Computed values

DFT-r2SCAN run on amorphous In-Ga-Zn oxide (In:Ga:Zn = 2:1:1), 18 Zn atoms, defect-free, quenched sample 4 (remark: not checked against measurements; a learned potential made the glass) finished: standard deviation over atoms of the initial-state Zn 1s shift = 0.20 eV, lowest initial-state Zn 1s binding-energy shift (relative to their mean) = -0.47 eV, highest initial-state Zn 1s binding-energy shift (relative to their mean) = 0.31 eV